DFT results

With HSE06 on r²SCAN geometries, we obtain for one impact of a neutral 25 eV Ar atom on α-cristobalite SiO2(101) with 2.4 OSiMe3 and 2.4 OH per nm² (incident along the normal, on a line that passes 1.79 Å from H 0.4 Å above the top and 1.19 Å from H 0.1 Å below the top, slab at 0 K, at the moment of the greatest force on the projectile) (remark: not checked against measurements; one trajectory, not a mean) an E$_{pot}$ − E$_{pot}$(slab at rest, projectile at ∞) of 13.93 eV.
With r²SCAN+rVV10 on r²SCAN geometries, we obtain for one impact of a neutral 25 eV Ar atom on bare monoclinic HfO2(-111) (incident at 75° from the normal, on a line that passes 1.67 Å from Hf 0.9 Å below the top and 1.94 Å from O 0.4 Å below the top, slab at 0 K, at the moment of the greatest force on the projectile) (remark: not checked against measurements; one trajectory, not a mean) an E$_{pot}$ − E$_{pot}$(slab at rest, projectile at ∞) of 3.35 eV.
Calculations on one impact of a neutral 5 eV H atom on clean Ru(0001) surface (incident along the normal, on a line that passes 0.77 Å from Ru at the top and 1.30 Å from Ru 2.0 Å below the top, slab at 0 K, at the moment of the greatest force on the projectile) with r²SCAN+rVV10 on r²SCAN geometries (remark: not checked against measurements; one trajectory, not a mean; leaves out the loss to the electrons, which may be larger) yield an E$_{pot}$ − E$_{pot}$(slab at rest, projectile at ∞) of 2.05 eV.
Calculations on one impact of a neutral 50 eV Ar atom on clean W(110) surface (incident at 30° from the normal, on a line that passes 0.55 Å from W at the top and 0.63 Å from W 2.1 Å below the top, slab at 0 K, at the moment of the greatest force on the projectile) with DFT (r2SCAN) (remark: not checked against measurements; one trajectory, not a mean) yield an E$_{pot}$ − E$_{pot}$(slab at rest, projectile at ∞) of 34.75 eV.
Calculations on one impact of a neutral 35 eV Ar atom on WSe$_2$ in the monolayer limit (incident along the normal, aimed at a point 0.1 Å from the middle of the widest gap between the top atoms, on a line that passes 1.81 Å from Se at the top and 1.94 Å from Se at the top, slab at 0 K, at the moment of the greatest force on the projectile) with PBEsol on r²SCAN geometries (remark: not checked against measurements; one trajectory, not a mean) yield an E$_{pot}$ − E$_{pot}$(slab at rest, projectile at ∞) of 11.66 eV.
With RPBE on r²SCAN geometries, we obtain for one impact of a neutral 5 eV Cl atom on self-supported h-BN sheet one atomic layer thick (incident along the normal, aimed at a point 0.1 Å from the highest B atom, on a line that passes 0.10 Å from B at the top and 1.38 Å from N at the top, slab at 0 K, at the moment of the greatest force on the projectile) (remark: not checked against measurements; one trajectory, not a mean) an E$_{pot}$ − E$_{pot}$(slab at rest, projectile at ∞) of 3.31 eV.
Calculations on one impact of a neutral 5 eV H atom on (2×1)-reconstructed silicon (100) surface with one hydrogen atom bonded to each dimer atom (incident along the normal, aimed at a point 0.1 Å from the highest Si atom, on a line that passes 0.58 Å from H 1.4 Å above the top and 0.10 Å from Si at the top, slab at 0 K, at the moment of the greatest force on the projectile) with r²SCAN+rVV10 on r²SCAN geometries (remark: not checked against measurements; one trajectory, not a mean) yield an E$_{pot}$ − E$_{pot}$(slab at rest, projectile at ∞) of 2.52 eV.
Calculations on one impact of a neutral 25 eV Ar atom on HCl-dosed β-Si$_3$N$_4$(0001) (5.3 nm⁻² HCl on 6.0 nm⁻² NH$_2$ and 6.0 nm⁻² NH) (incident along the normal, on a line that passes 1.56 Å from Cl 2.5 Å above the top and 0.60 Å from H 0.7 Å above the top, slab at 0 K, at the moment of the greatest force on the projectile) with r²SCAN+rVV10 on r²SCAN geometries (remark: not checked against measurements; one trajectory, not a mean) yield an E$_{pot}$ − E$_{pot}$(slab at rest, projectile at ∞) of 11.67 eV.
With PBEsol on r²SCAN geometries, we obtain for one impact of a neutral 50 eV Ar atom on clean Mo(110) surface (incident at 55° from the normal, on a line that passes 1.28 Å from Mo at the top and 1.59 Å from Mo at the top, slab at 0 K, at the moment of the greatest force on the projectile) (remark: not checked against measurements; one trajectory, not a mean) an E$_{pot}$ − E$_{pot}$(slab at rest, projectile at ∞) of 11.63 eV.
Calculations on one impact of a neutral 35 eV Ar atom on uncovered TiN(100) substrate (incident along the normal, aimed at a point 0.1 Å from the middle of the widest gap between the top atoms, on a line that passes 1.40 Å from N at the top and 1.58 Å from N at the top, slab at 0 K, at the moment of the greatest force on the projectile) with DFT (r2SCAN) (remark: not checked against measurements; one trajectory, not a mean) yield an E$_{pot}$ − E$_{pot}$(slab at rest, projectile at ∞) of 16.80 eV.